- the reaction HCOOH* → HCO* + OH* on Ru(10-15) precovered with 8.9 CO per nm², 1.35 nm² cell: RPBE//rev-vdW-DF2 (remark: the barrier may be too high, as the path starts above the reactants' lowest state; the layer rearranges into a higher form than its reference, and a lower one may exist; the search may have missed a lower arrangement of the layer; any barrier to entering the layer is left out) transition-state energy referenced to the vapor-phase reactant 1.85 eV
- the reaction Mo(CH2CHCHCH2)3* → Mo(CH2CHCHCH2)2* + CH2CHCHCH2* on Mo(110) precovered with 1.7 CH2CHCHCH2 per nm², 1.75 nm² cell: RPBE//rev-vdW-DF2 (remark: the barrier may be far too high, as the path may not begin at the reactant's lowest pose; a lower path, on which other bonds change too, may exist; any barrier to entering the layer is left out; only an estimate, as no saddle converged) transition-state energy referenced to the vapor-phase reactant 1.54 eV